Computed values

Within DFT (r2SCAN), CaF5Y [C2/c] is found to have a volume of 12.6 Å³ per atom.
Within DFT (r2SCAN), BaO6OsRb2 [R-3] is found to have a mean Bader basin volume (Rb) of 25.2 Å³, a mean Bader basin volume (Ba) of 23.6 Å³, a mean Bader basin volume (Os) of 8.7 Å³ and a mean Bader basin volume (O) of 15.6 Å³.
Within r2SCAN+rVV10, RbTmSnBr6 [P312] is found to have a mean electron effective mass of 1.50 electron masses.
Within DFT (r2SCAN), HfO7Pu3 [Cmcm] is found to have a nearest neighbours (Hf–O) of 2.07 Å and a nearest neighbours (Pu–O) of 2.24 Å.
Within r2SCAN+rVV10, P2Sn2Sr [R-3m] is found to have a states at the Fermi level per eV per atom of its element (Sr 4d) of 0.022, a states at the Fermi level per eV per atom of its element (Sn 5s) of 0.011, a states at the Fermi level per eV per atom of its element (Sn 5p) of 0.015 and a states at the Fermi level per eV per atom of its element (P 3p) of 0.019.
Within DFT (r2SCAN), Ru6SiV5 [P2/m] is found to have a nearest neighbours (Ru–Si) of 2.49 Å and a nearest neighbours (V–Ru) of 2.50 Å.
Al4Si3Sr2Zn [P-4m2] was studied in DFT (r2SCAN), where its unscreened plasma energy of free electrons equals 5.09 eV, its least unscreened plasma energy over polarisations equals 1.59 eV, its lowest plasmon equals 13.57 eV, its sunlight absorbed by an opaque piece equals 40 %, its daylight through a 10 nm film equals 19 % and its width of hyperbolic range equals 0.29 eV.
MgNiFe4O8 [R3m] was studied in r2SCAN+U shifted to the HSE06 gap, where its onset of direct absorption at 1 per μm equals 3.49 eV, its calculated onset above band gap equals 0.77 eV, its onset of direct absorption at 10 per μm equals 3.72 eV, its direct absorption at 589 nm equals 0.00 per μm and its efficiency of an ideal solar cell 0.5 μm thick by direct absorption equals 1.0 %.